Computed values

PBEsol ΔSCF on r2SCAN+rVV10 geometries run on p(2×2) asymmetric-dimer reconstruction of clean Ge(100), Sn atom (bonded to 4 N) of intact adsorbed Sn(NMe2)4, coverage 0.78 per nm² (remark: not checked against measurements; at best metastable, as a reacted form is lower; less sure, as electrons probably drifted into a level that the hole pulls down) finished: Sn 3d5/2 BE shift referenced to Sn bonded to 4 N in the free tetrakis(dimethylamino)tin molecule = -0.61 eV